Simulation summary

| crystal | case | functional | remark | O 1s core-level binding energy relative to E_F (calibrated against one experimental peak) [eV] |
|---|---|---|---|---|
| O(2×1)/Mo(110) with threefold-hollow adsorption at θ_O = 0.5 | surface O atom (bonded to 3 Mo, and to Ga of the adsorbate; 0.2 Å above the adsorbate-free surface's top heavy atom; one of 2 alike) beside reacted GaMe3 (split into C2H6Ga (on O) and CH3 (on Mo)), surface coverage 0.89 nm⁻² | PBEsol ΔSCF on r²SCAN+rVV10 geometries | its lab check passed, but had no case like this; other products may be lower | 530.92 |
| bare NiSi(010), in the setting Pnma, whose b is the shortest axis | O atom (in OS; bonded to S, and to Si of the surface) of reacted SOCl2 (split into OS (on Ni and Si) and 2 × Cl (on Si)), coverage 0.89 per nm² | PBEsol ΔSCF on r²SCAN+rVV10 geometries | its lab check passed, but had no case like this; the thin slab distorts; the surface is metastable, as it has a lower form; other products may be lower | 531.06 |